DFT results

| Formula | Space group | Case | Functional | Result |
|---|---|---|---|---|
| cubic FeCuO2 | I2_13 | transition: Curie | HSE06 fit to orders | Curie-Weiss temperature from HSE06 energy mapping -947 K |
| trigonal Cr2AuSbO4 | P3 | - | r2SCAN+U+rVV10 | ΔHf -1.75 eV/atom |
| monoclinic AgSi3As5 | P2_1/c | - | r2SCAN+rVV10 | formation energy ΔEcp relative to the most competing phases 55 meV/atom; cohesive energy 3.70 eV/atom; D(EF) 0.08 per eV per atom |
| monoclinic NiLuO2 | P2_1/m | - | r2SCANh | calculated Eg 2.15 eV |
| rhombohedral MoWBeMgN4 | R3m | - | r2SCAN | mean atomic volume 9.3 Å3/atom |
| triclinic Sc2Ca2O5 | P-1 | - | r2SCAN | ΔHf -3.50 eV/atom |
| triclinic VLa2Te5 | P1 | - | r2SCAN+rVV10 | ΔHf -1.36 eV/atom |
| monoclinic NiCa2P2 | C2/m | spin-restricted | r2SCAN+rVV10 | ΔHf -1.04 eV/atom |